Computed values

formula  symmetry  case  method  a_iso(¹⁴N) [MHz]  dipolar hyperfine coupling T of ¹⁴N (A∥ = A_iso + 2T) [MHz]  C_Q(¹⁴N) [MHz]  Voronoi spin population of the atom [electrons]
wurtzite AlN  P63mc  Os on Al's site, charge -1, spin 1, about C3v symmetry, nucleus: N with 4 Al at 1.86 to 1.90 Å, 4.79 Å from the atom with the most spin, mean of 6 alike  PBEsol on HSE06 geometries  1.76  0.25  -0.38  0.009